Formula; Method; Result
cubic CdS(110)/zinc-blende BeTe(110) interface; r2SCAN+rVV10 with HSE06 band edges; "valence offset (film less substrate) -1.36 eV; conduction offset (film less substrate) -1.64 eV"
trigonal MgBr₂(0001)/orthorhombic InI(111) interface; r2SCAN+rVV10; "work of separation 0.197 J/m²; shortest distance across 3.57 Å; interface dipole -0.170 eV"